Simulation summary

[PBE0-D3(BJ) on r2SCAN+rVV10 geometries] a-La2Si2O7, reaction Si-O + NH3 → Si-NH2 + H-O of one molecule with one Si-O bond, at one 1.62 Å bond of the attacked SiO4 unit, selected for low transition-state energy, the leaving O bound to 1 Si and 2 La at 85° and 125° from the bond (remark: a learned potential made the glass): calculated gap of the cell at Γ (before the molecule comes) = 6.68 eV, calculated gap of the cell at Γ (with the molecule beside it, before it reacts) = 6.80 eV, calculated gap of the cell at Γ (in the product) = 6.60 eV